Simulation summary

substitutional Si on Ni sites at the (110) twin boundary of MnP-type NiSi, substituting for Ni 2.9 Å from the boundary plane, one antisite atom per 0.68 nm²; DFT (r2SCAN) (remark: not checked against measurements); ΔE_seg from a substitutional site in bulk NiSi (negative = attractive) -0.29 eV